monoclinic GaAl2Sb2As (space group Cm, no. 8), Ge substitutional on Al, 1 in 10 / PBE (remark: doubtful) / substitution energy 0.95 eV
Si4GeC3 (space group Cmm2), Sb substituting for Ge, under -3% of biaxial strain in the (110) plane (on the ordered crystal's own axes), 1 in 4 / PBE (remark: doubtful) / substitution energy 1.60 eV